## amorphous In-Ga-Zn oxide (In:Ga:Zn = 5:1:3), Zn atom (bonded to 3 O and 1 H; to 4 O without the defect; 1.77 Å from the defect) at an O vacancy holding one H (charge +1; as H on metal; the missing O was bonded to 1 Ga and 2 Zn; nearest metals Ga at 1.9 Å, Zn at 2.0 Å, Zn at 2.3 Å, In at 3.0 Å and Ga at 3.4 Å)
HSE06 on r²SCAN geometries results
remark: such values missed their lab check; a learned potential made the glass; the sign means little, as η is near 1
C_Q (e²qQ/h) of ⁶⁷Zn: 18.6 MHz

## gas-phase dissociation AlMe(NMe3)⁺ → AlMe⁺ + NMe3
ωB97M-V//ωB97X-D3(BJ) results
remark: not checked against measurements
D(0 K): 2.24 eV

## amorphous-phase InGaZnO4, hydroxyl's O at interstitial H (charge +1)
HSE06 on r²SCAN geometries results
remark: such values missed their lab check; a learned potential made the glass; some sites aren't minima in HSE06; some sites include a lasting rearrangement of the glass
mean abs(C_Q) of ¹⁷O over 61 sites: 5.58 MHz
lower end of the range of ¹⁷O C_Q magnitudes across 61 sites: 3.76 MHz
maximum magnitude of the ¹⁷O quadrupolar coupling constant C_Q over 61 sites: 8.00 MHz
1σ dispersion in the magnitude of C_Q (e²qQ/h) for ¹⁷O over 61 sites: 0.96 MHz
absolute value of C_Q(¹⁷O), averaged over the 4 sites with 1 Ga + 1 Zn coordination: 6.09 MHz
absolute value of C_Q(¹⁷O), averaged over the 7 sites with 1 Ga + 2 Zn coordination: 5.52 MHz

## (100) face of β-ZrF4, reaction Zr* + 4 F* + 3 H2(g) → Zr vacancy + ZrH3F(g) + 3 HF(g) at a top Zr atom (originally bonded to 6 F), surface unit cell of 1.54 nm²
HSE06-D3(BJ)//r²SCAN+rVV10 results
remark: r2SCAN+rVV10 missed its lab check on which materials etch
net reaction energy per atom removed: 9.65 eV

## isolated neutral Tc–Rh diatomic system, state: lowest found, energy reference: free atoms
scalar-relativistic LDA results
remark: not checked against measurements
two-body interaction energy at 0.3 Å separation: 11310.6 eV
two-body interaction energy at 0.35 Å separation: 7768.3 eV
two-body interaction energy at 0.4 Å separation: 5370.9 eV
two-body interaction energy at 0.45 Å separation: 3791.0 eV
two-body interaction energy at 0.5 Å separation: 2768.1 eV
two-body interaction energy at 0.6 Å separation: 1574.9 eV

## clean (100) surface of TiN, C atom (bonded to H, 2 C and Hf; one of 5 alike) of intact adsorbed HfCp(NMe2)3, 0.86 nm⁻² coverage
RPBE ΔSCF on r²SCAN+rVV10 geometries results
remark: its lab check passed, but had no case like this; the hole is probably overscreened in this small cell; a charge-transfer final state, so the main line may lie higher
C 1s binding energy (referenced to the Fermi level, calibrated to one measured line): 285.43 eV

## Ba3Al5 (space group P63/mmc), r2SCAN structure
r²SCAN+SOC + Boltzmann transport with a constant mean free path results
remark: not checked against measurements
relative resistivity change in a transverse magnetic field (orbital effect, averaged over three axes, B times mean free path of 100 T nm): 3.3 %
relative resistivity change in a transverse magnetic field (orbital effect, averaged over three axes, B times mean free path of 1000 T nm): 53 %
longitudinal orbital magnetoresistance Δρ/ρ at Bℓ = 100 T nm, averaged over three axes: 1.5 %
longitudinal orbital magnetoresistance Δρ/ρ at Bℓ = 1000 T nm, averaged over three axes: 17 %

## diamond-cubic Ge (space group Fd-3m), Cu on Ge's site
HSE06 results
remark: a further charge may be stable; a charge may not be stable; this method missed its lab check
lowest stable charge state: -3 e

## hexagonal AlN (space group P63mc, No. 186), WZ structure, constant hydrostatic P = 8 GPa, (0001)[1-100] shear loading, other σ_ij relaxed, stress and strain referenced to the unsheared crystal at P
r2SCAN results
strain normal to the shear plane at 21% shear strain: 1.7 %
strain normal to the shear plane at 24.5% shear strain: 2.0 %
strain normal to the shear plane at 28% shear strain: 2.2 %
strain normal to the shear plane at 31.5% shear strain: 2.3 %

## HfCl4 on the clean rutile SnO2(110) surface, non-dissociative adsorption, θ = 0.78 nm⁻²
r²SCAN+rVV10 results
remark: not checked against measurements; partly dissociated, with a bond stretched by over 18%; depends on the slab's thickness; at best metastable, as a reacted form is lower in r2SCAN+rVV10
ΔE_ads (negative means binding): -3.27 eV

## ionizing electron collision that splits a free SeF molecule to give F + Se⁺ + 2e
CCSD(T)//ωB97X-D3(BJ) results
remark: not checked against measurements
thermodynamic threshold energy at 0 K: 12.95 eV

## pristine (110) facet of W, ordered monolayer of the carboxylic acid C7H6O2 (R-COOH → RCOO* + ½ H2, R = phenyl), grafting density 3.54 molecules/nm², 1 per simulation cell
r²SCAN+rVV10 on rev-vdW-DF2 geometries results
remark: not checked against measurements; a carboxylate has bent over, and binds through its carbon too
monolayer formation energy per molecule from the uncoated substrate and the vapor (negative values favorable): -2.70 eV